amorphous In-Ga-Zn-O (In:Ga:Zn = 2:1:3), O atom (bonded to 1 In, 1 Ga and 1 Zn; 2.72 Å from the defect) at interstitial H (charge -1; as H on metal; nearest metals Zn at 1.7 Å, Zn at 1.8 Å, Zn at 1.9 Å, Ga at 3.5 Å and In at 3.5 Å) by HSE06 on r2SCAN geometries (remark: such values missed their lab check; a learned potential made the glass; usually not the lowest form at this charge; includes a lasting rearrangement of the glass) => ¹⁷O quadrupolar coupling constant C_Q 5.99 MHz
amorphous In-Ga oxide (In:Ga = 1:5), O atom (bonded to 3 Ga; 3.85 Å from the defect) at an O vacancy (charge +2; the missing O was bonded to 3 Ga; nearest metals Ga at 1.9 Å, Ga at 1.9 Å, Ga at 2.0 Å, Ga at 3.5 Å and Ga at 3.6 Å) by r2SCAN meta-GGA (remark: such values missed their lab check; a learned potential made the glass) => ¹⁷O quadrupolar coupling constant C_Q 4.80 MHz, electric field gradient asymmetry parameter 0.81
amorphous Ga-Zn oxide (Ga:Zn = 5:1), O atom (bonded to 2 Ga and 1 Zn; 2.77 Å from the defect) at interstitial H (charge +1; as a hydroxyl; nearest metals Ga at 2.5 Å, Ga at 2.6 Å, Ga at 2.6 Å, Ga at 2.7 Å and Ga at 3.3 Å) by HSE06 on r2SCAN geometries (remark: such values missed their lab check; a learned potential made the glass; includes a lasting rearrangement of the glass) => ¹⁷O quadrupolar coupling constant C_Q -3.64 MHz
indium gallium oxide (amorphous, 2 In per 1 Ga), O atom (bonded to 3 In at 2.07 to 2.12 Å), sample 3, generated by quenching, no defect introduced by HSE06 on r2SCAN geometries (remark: such values missed their lab check; a learned potential made the glass) => ¹⁷O quadrupolar coupling constant C_Q 6.61 MHz
amorphous In-Ga-Zn oxide (In:Ga:Zn = 1:1:2), O atom (bonded to 1 In, 1 Ga and 1 Zn; 3.56 Å from the defect) at an O vacancy with one H 3.1 Å away (charge -1; as H on metal; the missing O was bonded to 2 Ga and 1 Zn; the metals nearest to the vacant site are In at 1.8 Å, Zn at 2.1 Å, Ga at 2.7 Å, In at 3.0 Å and Ga at 3.1 Å) by LAK on r2SCAN geometries (remark: such values missed their lab check; a learned potential made the glass; it may ionize in a larger cell; metals trap two of the electrons, and in HSE06 such forms are almost never as stable as charge +1) => ¹⁷O quadrupolar coupling constant C_Q 4.54 MHz
amorphous In-Zn oxide (In:Zn = 1:2), O atom (bonded to 4 Zn at 1.93 to 1.98 Å), defect-free, quenched sample 3 by HSE06 on r2SCAN geometries (remark: such values missed their lab check; a learned potential made the glass) => ¹⁷O quadrupolar coupling constant C_Q -2.49 MHz
amorphous In-Ga-Zn oxide (In:Ga:Zn = 3:2:1), O atom (neighbours In at 2.06 Å (which has 4 O), In at 2.21 Å (5 O), In at 2.21 Å (6 O), In at 2.37 Å (6 O); 2.76 Å from the defect) at an O vacancy (charge +2; the missing O was bonded to 4 In; nearest metals In at 2.2 Å, In at 2.4 Å, In at 2.5 Å, In at 2.5 Å and In at 3.0 Å) by LAK on r2SCAN geometries (remark: such values missed their lab check; a learned potential made the glass) => ¹⁷O quadrupolar coupling constant C_Q -2.88 MHz, electric field gradient asymmetry parameter 0.51
indium zinc oxide (amorphous, 1 In per 3 Zn), O atom (bonded to 2 In and 2 Zn; to 1 In and 2 Zn without the defect; 3.99 Å from the defect) at an O vacancy holding two H (charge 0; as two H on metals; the missing O was bonded to 1 In and 3 Zn; nearest metals In at 2.0 Å, Zn at 2.1 Å, Zn at 2.1 Å, Zn at 2.3 Å and In at 3.3 Å) by HSE06 on r2SCAN geometries (remark: such values missed their lab check; a learned potential made the glass) => ¹⁷O quadrupolar coupling constant C_Q -1.62 MHz
amorphous In-Ga-Zn-O (In:Ga:Zn = 1:4:1), O atom (bonded to 3 Ga at 1.82 to 2.03 Å), sample 4, generated by quenching, no defect introduced by r2SCAN meta-GGA (remark: such values missed their lab check; a learned potential made the glass) => ¹⁷O quadrupolar coupling constant C_Q -4.15 MHz, electric field gradient asymmetry parameter 0.56
indium gallium oxide (amorphous, 3 In per 1 Ga), O atom (bonded to 3 In and 1 Ga; 3.88 Å from the defect) at an O vacancy holding two H (charge 0; as two H on metals; the missing O was bonded to 4 In; nearest metals In at 2.2 Å, In at 2.2 Å, In at 2.2 Å, In at 2.4 Å and In at 3.7 Å) by HSE06 on r2SCAN geometries (remark: such values missed their lab check; a learned potential made the glass; the sign means little, as η is near 1) => ¹⁷O quadrupolar coupling constant C_Q -3.40 MHz
amorphous In-Ga-Zn-O (In:Ga:Zn = 5:1:6), O atom (bonded to 3 In and 1 Zn at 2.12 to 2.20 Å), sample 6, generated by quenching, no defect introduced by r2SCAN meta-GGA (remark: such values missed their lab check; a learned potential made the glass) => ¹⁷O quadrupolar coupling constant C_Q -2.54 MHz, electric field gradient asymmetry parameter 0.67
amorphous In-Ga-Zn-O (In:Ga:Zn = 4:1:1), O atom (bonded to 4 In; 2.89 Å from the defect) at interstitial H (charge -1; as a hydroxyl; nearest metals Ga at 2.4 Å, In at 2.7 Å, In at 2.7 Å, In at 2.9 Å and In at 3.1 Å) by LAK on r2SCAN geometries (remark: such values missed their lab check; a learned potential made the glass; metals trap two of the electrons, and in HSE06 such forms are almost never as stable as charge +1; includes a lasting rearrangement of the glass) => ¹⁷O quadrupolar coupling constant C_Q -2.55 MHz
In$_2$O$_3$ (amorphous), O atom (bonded to 3 In at 2.03 to 2.12 Å), sample 6, generated by quenching, no defect introduced by r2SCAN meta-GGA (remark: such values missed their lab check; a learned potential made the glass) => ¹⁷O quadrupolar coupling constant C_Q 5.60 MHz, electric field gradient asymmetry parameter 0.18
amorphous Ga-Zn oxide (Ga:Zn = 1:2), O atom (bonded to 2 Ga and 1 Zn; 2.82 Å from the defect) at an O vacancy holding one H (charge +1; as H on metal; the missing O was bonded to 3 Ga; nearest metals Ga at 1.8 Å, Ga at 1.9 Å, Ga at 2.5 Å, Zn at 3.4 Å and Zn at 3.6 Å) by r2SCAN meta-GGA (remark: such values missed their lab check; a learned potential made the glass; includes a lasting rearrangement of the glass) => ¹⁷O quadrupolar coupling constant C_Q 6.17 MHz, electric field gradient asymmetry parameter 0.53
amorphous Ga-Zn oxide (Ga:Zn = 2:1), O atom (bonded to 2 Ga and 1 Zn; 2.70 Å from the defect) at interstitial H (charge -1; as H on metal; nearest metals Zn at 1.7 Å, Ga at 1.7 Å, Ga at 2.8 Å, Ga at 3.0 Å and Ga at 3.4 Å) by r2SCAN meta-GGA (remark: such values missed their lab check; a learned potential made the glass; usually not the lowest form at this charge) => ¹⁷O quadrupolar coupling constant C_Q 5.15 MHz, electric field gradient asymmetry parameter 0.24
indium zinc oxide (amorphous, 2 In per 1 Zn), O atom (bonded to 3 In and 1 Zn at 2.12 to 2.27 Å), sample 7, generated by quenching, no defect introduced by HSE06 on r2SCAN geometries (remark: such values missed their lab check; a learned potential made the glass) => ¹⁷O quadrupolar coupling constant C_Q -2.82 MHz